Formula, Theory, Remark, Barrier to pass through the sheet from where it lands [eV]
single Sr atom on free-standing ML 1H-WS₂ with a pair of nearest-neighbour vacant S columns, RPBE on r2SCAN+rVV10 geometries, not checked against measurements, 5.61